* GdY₃O₄F₄ in Cm: DFT-PBEsol modulus of rigidity (Hill average) 65.82 GPa, Young's modulus (Voigt–Reuss–Hill average) 171.0 GPa, largest normal-mode wavenumber at the simulation cell's Brillouin-zone center 558.3 1/cm, largest atomic spin magnetic moment 6.858 μB, mixing enthalpy with respect to R3̄m GdOF and R3̄m YOF 1.088 meV/atom, Poisson's ratio (Voigt–Reuss–Hill average) 0.299
* TiMo7 in P4/mmm: N12 volume 15.4 Å3/atom
* Na₃H₂F in Immm: AK13 (remark: doubtful) hole effective mass (harmonic mean over directions) 3.807 mₑ
* InB₃N₃P in R3m: GFN1-xTB (tight binding) (remark: doubtful: the cell is unstable against strain in DFT) elastic stiffness constant C11 135.3 GPa, elastic stiffness constant C12 286.0 GPa, elastic stiffness constant C13 137.8 GPa, elastic stiffness constant C33 160.5 GPa, elastic stiffness constant C44 53.95 GPa